LDA on r2SCAN+rVV10 geometries gives a shorted capacitor of polar (Pca21) Hf0.5Zr0.5O2 (001) between Si-ended MoSi2(001) electrodes (8 cation planes thick, ordered alloy, tetragonal MoSi2 strained to fit the film, abrupt single-domain model, polarization counted from cubic fluorite) (remark: the same calculation in r2SCAN+rVV10 missed its lab check; includes any change in the interface's bonding) an n-type Schottky barrier for P away from the electrode relative to P toward it of -0.62 eV.
r2SCAN+rVV10 gives the etch step *NH + HBr(g) → Br (on 1 Al) + *NH-H (HBr splitting its H-Br bond; once the site has reacted with 1 HBr) on bare AlN(10-10) slab (0.93 nm² slab model) a N-H distance at the transition state (a bond that the reaction forms) of 1.68 Å, a scissile Br–H bond length in the transition structure of 1.54 Å and a TS imaginary frequency (lower bound) of 239 cm⁻¹.
LAK + Landauer transport predicts that Ag at the Σ3 (112)[1-10] symmetric tilt grain boundary in fcc Cu (substituting for Cu, 1.6 solute atoms per nm²) (remark: the same calculation in r2SCAN missed its lab check on pure metals' clean boundaries; may not be converged) has a segregation-induced change in GB specific resistance of 0.022 fΩ m², an AR of 0.132 fΩ m², an electron reflection coefficient R (mean) of 12.9 % and a Landauer–Büttiker conductance per unit area of 0.9798 ×10¹⁵ S/m².
r2SCAN+rVV10 gives monoclinic (P21/c) Hf0.5Zr0.5O2 with Gd on 12.5% of the cation sites and Nb on 12.5% of the cation sites (stress-free, one quasi-random Hf12Zr12Gd4Nb4O64 cell) (remark: not checked against measurements) a polycrystalline bulk modulus in the Hill approximation of 151 GPa and a Hill average of the shear modulus, μH of 89 GPa.
r2SCAN+rVV10 gives the reaction O-H* + Ru(tmm)(CO)3 → O-Ru(CO)3(tmm·H)* (Ru(tmm)(CO)3 = tricarbonyl(trimethylenemethane)ruthenium) at a full inhibitor layer of butylphosphonic acid (bound by BuPO3H2 + OH* → PC4H10O3* + H2O; 3.4 per nm²), less one molecule per cell, on amorphous TiO2 with 4.1 OH per 100 Å² of surface (slab cell with a surface area of 1.46 nm²) (remark: not checked against measurements; a higher saddle may lie on the way; a lower path may exist; from a constrained structure, not a true saddle; one patch of a glass that a learned potential made; the reference layer relaxed to a lower form) an ETS − E(separated reactants) of 2.31 eV, a transition-state energy relative to the adsorbed state of 2.85 eV and an ETS(inhibited) − ETS(uninhibited), each at its best site of 2.02 eV.
HSE06 on r2SCAN+rVV10 geometries predicts that polar o-ZrO2 with 6.25% of the cations replaced by Sc and 1.56% of the O sites left vacant as compensation ((111) thin film, 0% epitaxial strain, one Zr30Sc2O63 SQS supercell, lowest unconstrained path found for ferroelectric switching of 32 f.u.) has a calculated Eg (at the transition state) of 5.41 eV.
r2SCAN + a Boltzmann size-effect model predicts that ThCr2Si2-type ScCo2Si2 (monocrystalline with (110) top facet, current flow in the plane of that facet and normal to [1-10], zero surface specularity) (remark: not checked against measurements; its bulk resistivity comes from a calculation that missed its lab check) has a ρ_film (5 nm, 295 K) of 16.1 uOhm cm, a ρ_film (10 nm, 295 K) of 12.8 uOhm cm and a ρ_film (20 nm, 295 K) of 10.9 uOhm cm.
a mean-field microkinetic model on RPBE//rev-vdW-DF2 (worse than guessing on published processes) predicts that thermal ALD of NiSi2 on Si-terminated NiSi2(111) from Ni(tmeda)Cl2, then SiH4, then H2 (doses: 10 Pa for 2 s then 100 Pa for 10 s then 100 Pa for 10 s, with 5 s purges, tmeda: tetramethylethylenediamine) (remark: this model missed its lab check; growth from the precursor alone may be false; the model has no sink for the precursor's carbon, so any that stays limits growth; some by-products' volatility is assumed; the precursor may be bound too weakly, as this method favours another spin; saturation is unsure, as dense layers rebuild the surface; no growth of NiSi2; that may be false, as this functional puts deposition too far uphill; not yet steady) has a net Ni atom uptake per ALD cycle at 200 °C of -0.017 atoms/nm² and a net Si atom uptake per ALD cycle at 200 °C of -0.020 atoms/nm².